First-principles data

We ran DFT (PBEsol) on rhombohedral lithium silver iodide (Li₄AgI₅) [R3m, No. 160] and found that its lowest optical phonon frequency at Γ (imaginary shown as negative) is 15.50 cm^-1, its mean electronic dielectric constant ε_∞ is 3.656, its orientationally averaged refractive index in the long-wavelength limit is 1.912 and its Δn (n_e − n_o) is -0.027.
When tetragonal V-Nb-Rh compound VNb₂Rh₃ [P4/mmm, No. 123] (in the TaNb₂Rh₃ lattice) is calculated with DFT (PBEsol), the lowest optical phonon frequency at Γ (imaginary shown as negative) is 73.38 cm^-1.
When tetragonal PbSi₆C₇ [I4̄m2, No. 119] is calculated with DFT (PBEsol), the lowest optical phonon frequency at Γ (imaginary shown as negative) is 87.13 cm^-1.
When rock-salt NaF [Fm3̄m, No. 225] ((111)-plane biaxial strain: +3%) is calculated with DFT (PBEsol) (remark: doubtful), the lowest optical phonon frequency at Γ (imaginary shown as negative) is 222.8 cm^-1.
We ran DFT (PBEsol) on β-TeO₃ ((101̄0)-plane biaxial strain: -0.8%) and found that its lowest optical phonon frequency at Γ (imaginary shown as negative) is 198.2 cm^-1, its mean electronic dielectric constant ε_∞ is 5.286 and its orientationally averaged refractive index in the long-wavelength limit is 2.299.
We ran DFT (r2SCAN) on LaCeIr2Ga6 [Amm2] and found that its lowest optical phonon frequency at Γ (imaginary shown as negative) is 51.84 cm^-1.
We ran DFT (r2SCAN) on BaO2 [Cmcm] and found that its lowest optical phonon frequency at Γ (imaginary shown as negative) is 92.46 cm^-1.
We ran DFT (PBEsol) on hexagonal ruthenium germanide (RuGe) [P6/mmm, No. 191] and found that its lowest optical phonon frequency at Γ (imaginary shown as negative) is -173.9 cm^-1.
We ran PET-OMAD-S (machine-learned potential) on orthorhombic Ga₆InAs₅Sb₂ [Imm2, No. 44] ((001)-plane biaxial strain: -2%) and found that its lowest optical phonon frequency at Γ (imaginary shown as negative) is 33.32 cm^-1.
We ran DFT (PBEsol) on cubic InAgC₄N₄ [P4̄3m, No. 215] (at a pressure of 3 GPa) and found that its lowest optical phonon frequency at Γ (imaginary shown as negative) is -65.83 cm^-1, its mean electronic dielectric constant ε_∞ is 2.466, its orientationally averaged refractive index in the long-wavelength limit is 1.570 and its Δn (n_e − n_o) is 0.000.
When trigonal titanium nitride (Ti₂N) [P3̄m1, No. 164] (in the Hf₂N lattice) is calculated with DFT (r2SCAN), the lowest optical phonon frequency at Γ (imaginary shown as negative) is 185.0 cm^-1, the dimensionless electron–phonon coupling λ_el-ph is 0.718 and the conduction-electron mean free path at room temperature is 2.007 nm.
When hexagonal FeGe [P6/mmm] (-2.4% uniaxial strain along [1-100]) is calculated with DFT (r2SCAN), the lowest optical phonon frequency at Γ (imaginary shown as negative) is 112.8 cm^-1.